Simulation summary

scalar-relativistic ωB97M-V run on isolated Ta⁰–Bi⁰ atom pair, lowest-energy state found, with respect to the isolated atoms (remark: not checked against measurements) finished: interaction potential at an internuclear distance of 1 Å = 353.5 eV, interaction potential at an internuclear distance of 1.1 Å = 228.6 eV
scalar-relativistic r2SCAN run on isolated N⁰–Rh⁰ atom pair, lowest-energy state found, with respect to the isolated atoms (remark: not checked against measurements) finished: interaction potential at an internuclear distance of 0.45 Å = 865.0 eV, interaction potential at an internuclear distance of 0.5 Å = 642.8 eV, interaction potential at an internuclear distance of 0.6 Å = 355.6 eV, interaction potential at an internuclear distance of 0.7 Å = 192.1 eV, interaction potential at an internuclear distance of 0.8 Å = 103.6 eV, interaction potential at an internuclear distance of 0.9 Å = 55.68 eV